First-principles data

Crystal  System  Theory  Remark  Result
anatase TiO<sub>2</sub> co-doped with 2 Mg and 4 Sb on Ti sites per 12 formula units  lowest-energy arrangement identified, zero stress, space group P-1, ideal anatase setting with a ≤ b, monodomain, clamped (constant-strain) response at 0 K  DFT (PBEsol)  the same calculation in r2SCAN+rVV10 missed its lab check  relative permittivity ε<sub>r</sub> in the b direction from the D–E chord between ±1 MV/cm 35.2; induced dielectric polarization P<sub>ind</sub> (E ∥ b, 1 MV/cm) 3.03 μC/cm2; stored energy density ∫E dP from 0 to 1 MV/cm along b 1.49 J/cm³
perovskite BaTiO<sub>3</sub> with 1 Ba replaced by Ca and 1 Ti by Hf in a supercell of 8 formula units  constant-strain, single-domain values at 0 K for one stress-free quasirandom R3m structure, pseudocubic axes ordered a ≤ b ≤ c  DFT (PBEsol)  the same calculation in r2SCAN+rVV10 missed its lab check; the cell is polar, so this may be a frozen ferroelectric's response  dielectric constant along c between fields of ±1 MV/cm 62.1; P(1 MV/cm) − P(0) along c in the stiffer sense 4.60 μC/cm2; stored energy density at 1 MV/cm along c (stiffer field polarity) 2.21 J/cm³; dielectric polarization induced by a c-axis bias of 1 MV/cm of the softer polarity 6.23 μC/cm2; volumetric energy density stored on charging to 1 MV/cm along c with the softer bias polarity 3.39 J/cm³